Computed values

Calculations on Mg on Si's site at the C core of the Lomer edge dislocation in SiC [F-43m] (Burgers vector 1/2⟨110⟩, line along ⟨110⟩, glide plane (001), core structure: 5/7 ring, one defect per 12.3 Å of line) with r2SCAN meta-GGA (remark: the crystal between the cell's cores is strongly sheared) yield a dNN(Mg) at the dislocation core, q = -1 of 2.22 Å, a Löwdin atomic charge of Mg at the dislocation core (defect charge state -1) of 1.52 e, a m_Hirshfeld(Mg) at the dislocation core, q = -1 of 0.05 μ_B, a distance of the lowest-energy site from the dislocation core centre, charge state -1 of 3.0 Å and a percentage excess in Voronoi volume, in the pristine core, at its preferred site in charge state -1 of 19.8 %.